Calculated properties

compound; symmetry; case; method; result
La₃Ru₂NiSn₃; No. 189; -; MACE-MPA-0 (machine-learned potential); V/N 22.4 Å3/atom
C₂₃H₁₂F₃NO₆Te₄; No. 2; -; DFT (LDA); theoretical lowest direct band-gap energy E_dir 0.826 eV
Ba₃CaHf₂O₈; No. 164; -; SevenNet-l3i5 (machine-learned potential); heat of formation -3.05 eV atom⁻¹
CmS₂; No. 225; -; DFT-HSE06; theoretical band gap 0.00 eV
PtCu₃; No. 129; -1.2% biaxial strain in the (001) plane; PET-MAD-S 1.6 (machine-learned potential); V/N 12.5 Å3/atom
GeSnSTe; No. 123; at 4 GPa; DFT-r2SCAN; (V − V_0)/V_0 -6.392 %
VPtPdCu; No. 216; -; DFT-PBEsol; V/N 13.5 Å3/atom
Sc₂V₃Rh; No. 166; -; DFT-HSE06; theoretical band gap 0.00 eV